Simulation summary

Calculations on a Ga atom (with a share of the trapped electrons; neighbours O at 1.93, 2.03, 2.03 and 2.07 Å; nearest metal Ga at 2.60 Å; 1.21 Å from the defect) at an O vacancy holding one H (charge -1; as H on metal; the missing O was bonded to 1 In, 1 Ga and 2 Zn; nearest metals Ga at 1.2 Å, Ga at 1.7 Å, Ga at 2.8 Å, Zn at 3.0 Å and In at 3.3 Å) in amorphous InGaZnO4 cooled from the melt at 3 K/ps with r2SCAN (remark: a learned potential made the glass; it may ionize in a larger cell; metals trap two of the electrons, and in HSE06 such forms are almost never as stable as charge +1) yield a gain ΔNs in sphere-integrated s-state occupation, referenced to the same atom in the defect-free system of 0.08.